Q: What does rev-vdW-DF2 give for CH2CO on Rh(211)?
A: The shortest C–Rh bond length between adsorbate and surface is 2.07 Å, the shortest O–Rh bond length between adsorbate and surface is 2.10 Å, the C–H bond length in the adsorbate is 1.10 Å, the C–C bond length in the adsorbate is 1.48 Å and the C–O bond length in the adsorbate is 1.36 Å.

Task: estimate the rev-vdW-DF2 result for CH3NC on Si-terminated MnP-type RhSi(011), axes b < a < c.
Answer: shortest C–Rh bond length between adsorbate and surface 2.02 Å, shortest C–Si bond length between adsorbate and surface 2.38 Å, shortest N–Si bond length between adsorbate and surface 1.90 Å, max. C-N bond length (adsorbate) 1.46 Å and C–H bond length in the adsorbate 1.10 Å

Q: What does rev-vdW-DF2 give for adsorbed SiC on Al/Rh-terminated RhAl(110)?
A: The shortest C–Rh bond length between adsorbate and surface is 1.98 Å, the shortest C–Al bond length between adsorbate and surface is 2.09 Å, the shortest Si–Rh bond length between adsorbate and surface is 2.43 Å, the shortest Si–Al bond length between adsorbate and surface is 2.74 Å and the C–Si bond length in the adsorbate is 1.79 Å.